Simulation summary

Si(100)-(2×1), with one F on each dimer atom, etch step (*Si)SiF3 + HCl(g) → *SiH + SiClF3(g) (HCl breaking the last Si-Si back bond; once the site has reacted with 2 F2), 1.18 nm² cell; RPBE//r2SCAN+rVV10 (remark: not checked against measurements); E$_{ads}$ of the reactant (negative if bound): 0.13 eV
Rh_n cluster (n = 4) on silylated α-cristobalite SiO$_2$(101) (OSiMe3 coverage 2.4 nm⁻², OH coverage 2.4 nm⁻²), putative global minimum, unreacted with the surface; HSE06+D3(BJ)//r2SCAN+rVV10 (remark: the same calculation in r2SCAN+rVV10 missed its lab check; may include a change of the surface itself; an atom lies within the surface; rests on an intact structure that is metastable against reacting with the surface); E$_b$/n relative to isolated gas-phase atoms (positive = bound): 2.38 eV; splitting energy into 2-atom + 2-atom adsorbed clusters: 2.40 eV
α-Si$_3$N$_4$, $\mathrm{Nb_{Si}}$ defect, Wyckoff 6c, CN = 4 (N), d$_{avg}$ = 1.74 Å; DD-RSH-CAM (remark: less sure for a partly filled d or f shell; this method missed its lab check); (+1/0) CTL above the VBM: 3.39 eV; (+1/0) CTL below the CBM: 3.86 eV; (0/-1) CTL above the VBM: 4.56 eV; (0/-1) CTL below the CBM: 2.69 eV; (-1/-3) CTL above the VBM: 6.36 eV; (-1/-3) CTL below the CBM: 0.90 eV
AlSb (space group F-43m), antiphase boundary on (112), mean of two inequivalent boundaries; HSE06 on r2SCAN geometries (remark: not checked against measurements; the two boundaries charge each other, so it depends on their spacing); fault energy per unit area: 593 mJ/m²
HfCl$_4$ on AlN(0001) where each top Al atom carries either NH$_2$ (three in four) or NH$_3$ (one in four), intact molecule, surface coverage 1.00 nm^-2; rev-vdW-DF2//r2SCAN+rVV10 (remark: not checked against measurements; the slab has an unscreened polarization field); adsorption energy (negative if bound): -1.30 eV
uncovered Ta(110) surface, etch step HBr(g) → Br (on 3 Ta) + H (on 3 Ta) (HBr breaking its H-Br bond), A = 1.23 nm² per surface cell; rev-vdW-DF2//r2SCAN+rVV10 (remark: not checked against measurements); energy of reaction, separated reactants to product: -3.52 eV
elementary step SiOH* + * → OH* + Si* on Mo(110); optB88-vdW//rev-vdW-DF2 (remark: not checked against measurements); reaction energy for separately adsorbed reactants and products: -0.30 eV
NiAl (space group Pm$\bar{3}$m), bound Cl–vacancy pair, with the vacancy on the Al site,; r2SCAN+rVV10 on rescaled r2SCAN geometries (remark: not checked against measurements; the small cell strains the interstitial, raising its energy; the lone vacancy reconstructs, with one Ni atom moved from its own site to a site of Al); log₁₀(N$_{vac}$/N$_{host}$) for a trapped Cl fraction of 0.5 at T = 100 °C: -54.9; log₁₀(N$_{vac}$/N$_{host}$) for a trapped Cl fraction of 0.5 at T = 400 °C: -30.5; log₁₀(N$_{vac}$/N$_{host}$) for a trapped Cl fraction of 0.5 at T = 800 °C: -19.3